Calculated properties

GGA-PBEsol run on Al3PtTi2 (P3m1, no. 156) finished: compression modulus = 121 GPa